1. Co2IrAl3 (space group P-3m1): DFT (LDA) (remark: doubtful: it includes the strain energy of another functional's geometry) energy of mixing from CoAl and IrAl in the Pm-3m structure 9.699 meV/atom